| formula | space group | case | functional | result |
|---|---|---|---|---|
| Sr₂MgH₆ | P-3m1 | - | r2SCAN+rVV10, averaged at 300 K | mean hole mass 0.73 mₑ |
| PaAs | Fm-3m | wavelength: 633, thickness: 10 | r2SCAN, for the best-conducting or the mean polarisation | energy of the lowest plasmon for the best-conducting or the mean polarisation 13.05 eV |